Ga7N3As3Sb (Imm2), uniaxial strain ε = -1% along [100]
functional: HSE
calculated Eg: 0.00 eV

AlB5N5Sb (P-6m2)
functional: r²SCAN
calculated Eg: 0.00 eV

ordered NaMg0.5Hg0.5F3 (R3), R3 site ordering, fraction of unlike pairs = 50%
functional: HSE
calculated Eg: 4.60 eV

Ag5Cu4Ge2Sb (P3m1)
functional: GGA-PBEsol
calculated Eg: 0.00 eV

Cu2Pb2PBi3 (C2)
functional: HSE
calculated Eg: 0.00 eV

La6Co2Pd (P-31m), P-31m site ordering, fraction of unlike pairs = 67%
functional: HSE
calculated Eg: 0.00 eV

chalcopyrite ZGP, uniaxial strain ε = +1% along [110]
functional: GGA-PBEsol
calculated Eg: 1.06 eV
experiment: unstrained ZnGeP2 (chalcopyrite, I-42d): band gap 2.2 eV (0 K, direct)

YCu (Cmcm), on the lattice of YAu
functional: HSE
calculated Eg: 0.00 eV
experiment: unstrained YCu (B2 (CsCl type), Pm-3m): band gap 0 eV (a metal, no gap)